{"formula": "GeHgS", "sg": "Pmmn", "xc": "HSE06", "computed band gap E_g [eV]": 0.00}
{"formula": "Cr₁₆O₈₈Ta₁₅V", "sg": "R3m", "xc": "HSE06", "computed band gap E_g [eV]": 2.99}
{"formula": "Ge₂N₃Na", "sg": "Cmc2₁", "case": "start: r²SCAN", "xc": "GW (G0W0 from r2SCAN)", "computed band gap E_g [eV]": 4.39}
{"formula": "In₃Na₃O₈Pt", "sg": "C2/m", "xc": "G0W0 with spin-orbit coupling", "computed band gap E_g [eV]": 3.67}
{"formula": "SiC₆P₂H₁₈Cl₄", "sg": "P2₁/c", "xc": "HSE06", "computed band gap E_g [eV]": 5.55}
{"formula": "Y2N", "sg": "R-3m", "case": "no spin", "xc": "rev-vdW-DF2", "computed band gap E_g [eV]": 0.00}
{"formula": "Ca24RhRu5O36", "sg": "P-3", "xc": "HSE06", "computed band gap E_g [eV]": 0.08}
{"formula": "KLaTe₄", "sg": "P4/nbm", "xc": "r2SCAN", "computed band gap E_g [eV]": 0.73}
{"formula": "CdCsLaTe₃", "sg": "Cmcm", "xc": "HSE06+D3", "computed band gap E_g [eV]": 2.25}
{"formula": "K4ThO4", "sg": "C2/m", "xc": "HSE06", "computed band gap E_g [eV]": 2.67}
{"formula": "Al₂AsMn₂", "sg": "C2/m", "xc": "r2SCAN", "computed band gap E_g [eV]": 0.00}
{"formula": "AgBaH₄Na", "sg": "P3m1", "xc": "HSE06", "computed band gap E_g [eV]": 3.28}